r2SCAN with half a core hole predicts that an O atom (neighbours Zn at 1.98 Å (which has 5 O), Zn at 2.02 Å (4 O), In at 2.20 Å (6 O), In at 2.33 Å (5 O)) in a-InGaZnO (In:Ga:Zn = 5:1:6) (defect-free, melt-quenched sample 5, broadened by 1 eV, energy scale aligned to the experimental peak of ZnO) (remark: such values missed their lab check; a learned potential made the glass) has a peak energy of the O K-edge absorption (5th of 5 peaks) of 547.0 eV.

ωB97M-V with measured sublimation enthalpies gives the reaction Rh(hfac)(CO)2(g) + 1/4 CH3OH(g) → Rh(s) + Hhfac(g) + 9/4 CO(g) (Hhfac: hexafluoroacetylacetone (enol), hfac: hexafluoroacetylacetonate) (remark: this method missed its lab check) a reaction enthalpy at 298 K of 0.35 eV.

r2SCAN meta-GGA predicts that bismuth in place of an titanium atom in amorphous TiN (mean across local environments, one per site) (remark: not checked against measurements; a learned potential made the glass) has a substitution energy (against bulk Bi and bulk Ti) of 5.95 eV.

HSE06 hybrid DFT predicts that hydrogen interstitial near the heterointerface of an amorphous ZrO2 film on amorphous Al2O3 (0.3 Å from interface 2 in a-Al2O3, bonded to 1 O for q = +1 and to 2 Zr for q = -1, E_F at the VBM of a-ZrO2, relative to H2 molecules) (remark: one site in one model; its depth differs with its charge; not checked against measurements) has a formation energy (charge +1) of -3.06 eV.

r2SCAN meta-GGA gives a defect pair of oxygen in an interstitial position and chlorine replacing carbon (O_i–Cl_C) in 4H-SiC (space group P63mc) (4H polytype, charge +3, on the C site with 4 Si at 1.88 to 1.90 Å, atom: Cl with 4 Si at 2.25 to 2.34 Å and 1 O at 2.55 Å, part of the defect) a Bader charge of Cl (ground state) of -0.90 e.

r2SCAN meta-GGA predicts that the C vacancy (V_C) near the Al2O3/4H-SiC(0001) interface (1.4 Å into the 4H-SiC from interface 1, the Si face, (0001), of 4H-SiC against Al2O3, at a site bonded to 4 Si, Fermi level at the VBM of 4H-SiC, against graphite) (remark: one site in one model; the defect moves or rebonds away from this site; not converged with the cell's size; not checked against measurements) has a formation energy (charge +4) of 1.91 eV and a formation energy (charge +3) of 1.72 eV.

LAK on r2SCAN geometries gives an O atom (bonded to 1 In, 2 Ga and 1 Zn; 3.07 Å from the defect) at interstitial H (charge +1; as a hydroxyl; nearest metals Ga at 2.4 Å, Ga at 2.4 Å, Zn at 2.6 Å, Zn at 2.7 Å and In at 2.8 Å) in a-InGaZnO (In:Ga:Zn = 1:2:1) (remark: such values missed their lab check; a learned potential made the glass) a quadrupole coupling C_Q of ¹⁷O of 1.06 MHz.

HISS + one-dimensional multiphonon theory with HSE06 coupling predicts that manganese replacing titanium (Mn_Ti) in tetragonal TiSrO3 (space group I4/mcm) (N↑ − N↓ equivalent to 4 μB at q = -1 and 5 μB at q = -2) (remark: the carrier changes its orbital on the way; depends on the cell's size; may include a distortion of the host itself; from an extrapolated curve; other routes probably dominate; such values missed their lab check badly, and real capture can be far faster) has a direct multiphonon capture cross-section at 300 K (hole capture at charge -2) of 2.7e-20 cm².

r2SCAN meta-GGA gives an O atom (neighbours In at 2.22 Å (which has 5 O), In at 2.22 Å (5 O), In at 2.23 Å (5 O), In at 2.25 Å (6 O); 2.55 Å from the defect) at an O vacancy holding one H (charge +1; as H on metal; the missing O was bonded to 4 In; nearest metals In at 2.0 Å, In at 2.2 Å, In at 2.4 Å, In at 2.6 Å and In at 3.3 Å) in amorphous In-Ga oxide (In:Ga = 3:1) (remark: such values missed their lab check; a learned potential made the glass) a quadrupole coupling C_Q of ¹⁷O of -2.07 MHz and a field-gradient asymmetry η of 0.63.

HISS predicts that an N vacancy with added 2 H near the interface of Al2O3 on GaN(0001) (0.9 Å into the GaN from interface 2, the N face, (000-1), of GaN against Al2O3) (remark: one site in one model; one charge is only metastable; the passivant doesn't stay bonded at the defect; the defect moves or rebonds away from this site; includes a wider rearrangement of the stack; an unsure charge correction; the same calculation in HSE06 missed its lab check) has a transition level above valence band of GaN (+4/+3) of -0.62 eV.

PBEsol ΔSCF on r2SCAN+rVV10 geometries gives a C atom (in C6H17HfN2S; bonded to 3 H and N; one of 2 alike) of the adsorbed product of the step O-Hf(NEtMe)3* + H2S → O-Hf(NEtMe)2(SH)* + HNEtMe (earlier: Hf(NEtMe)4 binds at O-H and loses NEtMe as HNEtMe) on α-cristobalite SiO2(101) with 4.9 single silanols per nm² (coverage 0.61 per nm²) (remark: its lab check passed, but had no case like this; the product may have lower forms) a core-level C 1s binding energy (from the vacuum level of the adsorbate-free surface, calibrated to one measured line) of 290.58 eV.

harmonic transition-state theory on RPBE//rev-vdW-DF2 predicts that H2O* → OH* + H* on Ru(0001) with 1.3 hfac ligands per nm² preadsorbed (1.59 nm² cell, hfac: hexafluoroacetylacetonate) (remark: the barrier may be too high, as the path starts above the reactants' lowest state) has a log10 of the forward rate constant in s⁻¹ (200 °C) of 1.5, a log10 of the forward rate constant in s⁻¹ (300 °C) of 3.7, a log10 of the forward rate constant in s⁻¹ (400 °C) of 5.2 and a log10 of the backward rate constant in s⁻¹ (300 °C, per site at unit coverages) of 2.0.